{"compound": "RaBaFeWO6", "space_group": "#131", "method": "r²SCAN+U", "volume [Å³ per atom]": 14}
{"compound": "Li3AlO3", "space_group": "#162", "method": "r2SCAN meta-GGA", "shear modulus [GPa]": 81.6, "Young's modulus [GPa]": 195}
{"compound": "Ti2Ta4Ni2Si", "space_group": "#140", "method": "r2SCAN meta-GGA", "theoretical band gap [eV]": 0.0}
{"compound": "Ni3Sn", "space_group": "#194", "experiment": "formation enthalpy = -24.6 kcal/mol (MgCd3 type, 298 K)", "method": "DFT (PBE)", "formation energy [eV per atom]": -0.2}